| crystal | space group | case | method | remark | result |
|---|---|---|---|---|---|
| titanium disilicide | Fddd | Y dissolved, chemical potentials bounded by the elemental phases or spontaneous vacancy formation, competing compounds not considered | optB86b-vdW on r²SCAN geometries | the same calculation in r2SCAN missed its lab check; this route is in doubt | Q (V_Ti mechanism, equilibrium, Ti-rich, from the most stable site) 8.07 eV; activation energy for Ti-vacancy-mediated diffusion at equilibrium under Si-rich conditions, referenced to the most stable site 5.74 eV |
| TiN | Fm-3m | dissolved La, rich limits set by the pure elements or spontaneous vacancies, ignoring other compounds | r2SCAN | this method missed its lab check | Q (V_Ti mechanism, equilibrium, Ti-rich, from the most stable site) 5.43 eV; activation energy for Ti-vacancy-mediated diffusion at equilibrium under N-rich conditions, referenced to the most stable site 3.22 eV |